DFT results

r²SCAN run on zirconium selenide Zr2Se in #58 finished: hyperbolic window width ΔE = 0.00 eV, CIELAB chroma C*_ab = 3, CIELAB lightness = 77, CIE a* = 0.00, CIE 1976 colour parameter b* = 3, minimum plasma energy over polarizations = 1.59 eV
r²SCAN run on LiAuIn4 intermetallic in #140 finished: hyperbolic window width ΔE = 0.00 eV, CIELAB chroma C*_ab = 1, CIELAB lightness = 89, CIE a* = 1, CIE 1976 colour parameter b* = 0.00, minimum plasma energy over polarizations = 5.02 eV
r²SCAN run on C14 Os2Y in #194 finished: hyperbolic window width ΔE = 0.00 eV, CIELAB chroma C*_ab = 4, CIELAB lightness = 83, CIE a* = 3, CIE 1976 colour parameter b* = 3, minimum plasma energy over polarizations = 3.79 eV
r2SCAN+rVV10 run on Li3Pt2Bi2 intermetallic in #122 finished: hyperbolic window width ΔE = 0.00 eV, CIELAB chroma C*_ab = 33, CIELAB lightness = 76, CIE a* = 9, CIE 1976 colour parameter b* = 31, minimum plasma energy over polarizations = 4.43 eV
r²SCAN run on BaMg2In2 intermetallic in #139 finished: hyperbolic window width ΔE = 0.00 eV, CIELAB chroma C*_ab = 12, CIELAB lightness = 80, CIE a* = -1, CIE 1976 colour parameter b* = 12, minimum plasma energy over polarizations = 4.24 eV
r2SCAN+rVV10 run on lutetium platinum telluride Lu5PtTe4 in #166 finished: hyperbolic window width ΔE = 0.00 eV, CIELAB chroma C*_ab = 17, CIELAB lightness = 64, CIE a* = 5, CIE 1976 colour parameter b* = 16, minimum plasma energy over polarizations = 2.19 eV
r²SCAN run on LiNiIn2 intermetallic in #225 finished: hyperbolic window width ΔE = 0.00 eV, CIELAB chroma C*_ab = 10, CIELAB lightness = 83, CIE a* = -8, CIE 1976 colour parameter b* = 6, minimum plasma energy over polarizations = 6.77 eV
r²SCAN run on LiPt8Ga16 intermetallic in #225 finished: hyperbolic window width ΔE = 0.00 eV, CIELAB chroma C*_ab = 32, CIELAB lightness = 87, CIE a* = -1, CIE 1976 colour parameter b* = 32, minimum plasma energy over polarizations = 7.95 eV
r²SCAN run on Hf6Cu8Be15 intermetallic in #225 finished: hyperbolic window width ΔE = 0.00 eV, CIELAB chroma C*_ab = 3, CIELAB lightness = 81, CIE a* = -1, CIE 1976 colour parameter b* = 3, minimum plasma energy over polarizations = 3.14 eV
r²SCAN run on Cd4Pd2MgCa2Na in #127 finished: hyperbolic window width ΔE = 0.00 eV, CIELAB chroma C*_ab = 12, CIELAB lightness = 91, CIE a* = -2, CIE 1976 colour parameter b* = 12, minimum plasma energy over polarizations = 4.38 eV
r²SCAN run on CaCdPb intermetallic in #189 finished: hyperbolic window width ΔE = 0.00 eV, CIELAB chroma C*_ab = 2, CIELAB lightness = 82, CIE a* = 0.00, CIE 1976 colour parameter b* = 2, minimum plasma energy over polarizations = 1.99 eV
r²SCAN run on Hf2ZrN in Cmmm finished: hyperbolic window width ΔE = 0.00 eV, CIELAB chroma C*_ab = 4, CIELAB lightness = 78, CIE a* = 3, CIE 1976 colour parameter b* = 3, minimum plasma energy over polarizations = 3.01 eV
r2SCAN+rVV10 run on mercury iodide Hg3I in #43 finished: hyperbolic window width ΔE = 0.58 eV, CIELAB chroma C*_ab = 1, CIELAB lightness = 67, CIE a* = 1, CIE 1976 colour parameter b* = 1, minimum plasma energy over polarizations = 1.61 eV
r²SCAN run on NpTc3C in Pm-3m finished: hyperbolic window width ΔE = 0.00 eV, CIELAB chroma C*_ab = 2, CIELAB lightness = 79, CIE a* = 2, CIE 1976 colour parameter b* = 0.00, minimum plasma energy over polarizations = 5.36 eV
r²SCAN run on LuPdPb intermetallic in #189 finished: hyperbolic window width ΔE = 0.00 eV, CIELAB chroma C*_ab = 11, CIELAB lightness = 79, CIE a* = 4, CIE 1976 colour parameter b* = 10, minimum plasma energy over polarizations = 1.90 eV
r2SCAN+rVV10 run on CsRe2P2 in I4/mmm finished: hyperbolic window width ΔE = 0.52 eV, CIELAB chroma C*_ab = 1, CIELAB lightness = 69, CIE a* = 1, CIE 1976 colour parameter b* = 1, minimum plasma energy over polarizations = 1.15 eV
r²SCAN run on Sr3CaPt intermetallic in #221 finished: hyperbolic window width ΔE = 0.00 eV, CIELAB chroma C*_ab = 34, CIELAB lightness = 85, CIE a* = -8, CIE 1976 colour parameter b* = 33, minimum plasma energy over polarizations = 2.97 eV
r2SCAN+rVV10 run on barium palladium phosphide BaPd2P2 in #139 finished: hyperbolic window width ΔE = 0.00 eV, CIELAB chroma C*_ab = 4, CIELAB lightness = 68, CIE a* = 4, CIE 1976 colour parameter b* = -1, minimum plasma energy over polarizations = 4.30 eV
r²SCAN run on strontium copper antimonide SrCu2Sb2 in #129 finished: hyperbolic window width ΔE = 0.53 eV, CIELAB chroma C*_ab = 11, CIELAB lightness = 69, CIE a* = -3, CIE 1976 colour parameter b* = -10, minimum plasma energy over polarizations = 2.50 eV
r²SCAN run on zirconium copper silicide Zr3Cu4Si4 in #71 finished: hyperbolic window width ΔE = 0.00 eV, CIELAB chroma C*_ab = 2, CIELAB lightness = 77, CIE a* = -1, CIE 1976 colour parameter b* = -2, minimum plasma energy over polarizations = 3.15 eV
r²SCAN run on Sc2GeSi2 in #59 finished: hyperbolic window width ΔE = 0.00 eV, CIELAB chroma C*_ab = 1, CIELAB lightness = 77, CIE a* = 0.00, CIE 1976 colour parameter b* = -1, minimum plasma energy over polarizations = 2.69 eV
r²SCAN run on BaSrMg4 in P63mc finished: hyperbolic window width ΔE = 0.00 eV, CIELAB chroma C*_ab = 7, CIELAB lightness = 83, CIE a* = 7, CIE 1976 colour parameter b* = 2, minimum plasma energy over polarizations = 2.44 eV
r²SCAN run on CaAuZn intermetallic in #62 finished: hyperbolic window width ΔE = 0.00 eV, CIELAB chroma C*_ab = 7, CIELAB lightness = 80, CIE a* = -2, CIE 1976 colour parameter b* = -6, minimum plasma energy over polarizations = 4.34 eV
r²SCAN run on platinum cadmium antimonide PtCdSb in #216 finished: hyperbolic window width ΔE = 0.00 eV, CIELAB chroma C*_ab = 9, CIELAB lightness = 70, CIE a* = 1, CIE 1976 colour parameter b* = -9, minimum plasma energy over polarizations = 6.14 eV